According to LDA (VWN), cubic magnesium silicide (-1.2% [001] uniaxial strain) (remark: doubtful: the gap is so narrow that the bands may be crossed or inverted) has a calculated smallest direct gap of 1.780 eV. Measurements on unstrained Mg2Si (fluorite, Fm-3m) find a smallest direct gap of 2.1 eV (Γ15 to Γ1 transition, from optical spectra).
According to Stillinger-Weber (force field), Cd5SSe3Te (R3m) (under 8 GPa) (remark: without LO-TO splitting) has a highest zone-center phonon frequency of 390 cm-1.
At the BEEF-vdW level, PbZn3Se3Te (P3m1) shows a mean electron effective mass of 0.84 m_e.
According to vdW-DF3-opt2, Al5Ir4Rh (P4/mmm) has a calculated band gap of 0.00 eV.
According to GGA-PBEsol, NaRb2TlF6 (R-3) has a mean electronic relative permittivity of 2.308, a long-wavelength refractive index (mean over directions) of 1.519 and a birefringence (extraordinary less ordinary index) of -0.003.
At the r²SCAN level, AlZnAgTi (F-43m) shows a volume of 15.7 Å³/atom.
According to r2SCAN+rVV10+SOC, magnesium fluorosilicate (Fm-3m) has a mean electron effective mass of 0.58 m_e.
According to r²SCAN, CuInSrS3 (Cmcm) (constrained to the SrYCuS3 lattice) has a mean distance to the nearest neighbour of 2.511 Å and a mean distance from the In site to its 6 nearest neighbours of 2.689 Å.
At the r²SCAN level, ZnTi2Ge3 (Amm2) (+1% (100) biaxial strain) shows a lattice constant a of 3.643 Å, a lattice constant b of 3.708 Å, a lattice constant c of 14.11 Å, a density of 6.605 g/cm³, a mean distance to the nearest neighbour of 2.618 Å and a shortest distance from Ti to its first shell of neighbours of 2.624 Å.
According to HSE, ScLaCa2 (P4mm) (remark: without LO-TO splitting) has a highest zone-center phonon frequency of 186 cm-1.
At the r²SCAN level, Mo3Ta (Immm) shows a lowest optical phonon at the zone centre (negative if imaginary) of 164.6 cm⁻¹.
At the LDA level, scandium(III) sulfide (R-3c) (+0.8% (11-20) biaxial strain) shows a calculated band gap of 1.34 eV. In the lab, unstrained Sc2S3 (Fddd) shows a band gap of 2.8 eV.
According to HSE, AlZr4C2As (P-6m2) has a density of states within about 0.2 eV of the Fermi level of 0.379 states/eV per atom.
At the HSE level, CaCl2-type platinum dioxide (-3% [001] uniaxial strain) shows a lowest optical phonon at the zone centre (negative if imaginary) of 186.7 cm⁻¹.
At the GGA-PBEsol level, Au3PdN (Pm-3m) shows a bulk modulus of 166 GPa.
At the GGA-PBEsol level, Mg2NaRbAs2 (P4mm) shows a hole mass (harmonic mean over directions) of 0.594 m_e, a shear modulus (Hill average) of 14.35 GPa, a Young's modulus (Hill average) of 35.70 GPa, an elastic constant C11 of 69.50 GPa and an elastic constant C12 of 6.84 GPa.
At the r²SCAN level, MgGeP2 (I-42d) (+0.8% uniaxial strain along [001]) shows a volume of 22.1 Å³/atom.
According to HSE, BeHgS2 (P-4m2) (-2.25% uniaxial strain along [001]) has a calculated band gap of 2.06 eV.
At the PET-OMat-S (machine-learned potential) level, SnZn2Ti2 (Cmmm) shows a volume of 17.0 Å³/atom.
According to MVS, Mg2ScNbO6 (R3) (remark: doubtful) has a mean electron effective mass of 2.26 m_e.
According to GGA-PBEsol, Ag3CoC6As6 (P-31m) has a hole mass (harmonic mean over directions) of 1.097 m_e.
At the r²SCAN level, ZnAl2O4 spinel (Fd-3m) (-1.5% uniaxial strain along [111]) shows a lattice constant a of 8.057 Å, a density of 4.658 g/cm³, a mean distance to the nearest neighbour of 1.910 Å, a shortest distance from Zn to its first shell of neighbours of 1.932 Å, a longest distance from Zn to its first shell of neighbours of 1.944 Å and a mean transverse strain of 0.335 %. Experimentally, unstrained ZnAl2O4 (gahnite, Fd-3m) has a density of 4.62 g/cm³. Experimentally, unstrained ZnAl2O4 (gahnite, spinel, Fd-3m) has a = 8.085 Å (299 K, X-ray diffraction).
According to GGA-PBEsol, Au3NaK2C6 (C2/m) has a mean electronic relative permittivity of 4.501 and a long-wavelength refractive index (mean over directions) of 2.122.
At the r²SCAN level, ZnLiNaSiSe4 (Pc) shows a lowest optical phonon at the zone centre (negative if imaginary) of 40.95 cm⁻¹, a mean electronic relative permittivity of 4.757 and a long-wavelength refractive index (mean over directions) of 2.181.
According to GGA-PBEsol, GaAlBaSiSe6 (P1) has a volume of 25.8 Å³/atom.
According to PET-OMAD-S (machine-learned potential), AlGaIn2P3Sb (Cm) (remark: without LO-TO splitting) has a highest zone-center phonon frequency of 382 cm-1.
According to HSE, CdFr2H4 (I4/mmm) (shear strain of +5.4% between the [001] and [110] directions) has a calculated smallest direct gap of 2.593 eV, an energy relative to the unstrained cell of 1.136 meV/atom and a shear stress of 0.320 GPa.
At the GGA-PBEsol level, Cu4IrNb (F-43m) shows a formation energy of -0.14 eV/atom.
According to LDA, Sn4S7O (P1) (remark: doubtful: it includes the strain energy of another functional's geometry) has a formation energy of -0.49 eV/atom.
At the r2SCAN+rVV10 level, GeZr2S3Se3 (P3m1) (remark: without LO-TO splitting) shows a highest zone-center phonon frequency of 343 cm-1.
At the HSE level, GaInS2 (P21/m) (+2.4% (010) biaxial strain) shows a lattice constant a of 7.095 Å, a lattice constant b of 3.714 Å, a lattice constant c of 9.818 Å, a density of 3.388 g/cm³, a mean distance to the nearest neighbour of 2.378 Å and a shortest distance from Ga to its first shell of neighbours of 2.197 Å.
According to GGA-PBEsol, Ti2CGe MAX phase (+0.5% (10-10) biaxial strain) has a density of states within about 0.2 eV of the Fermi level of 0.395 states/eV per atom, an energy relative to the unstrained cell of 0.717 meV/atom and a mean in-plane stress, positive in tension of 1.725 GPa.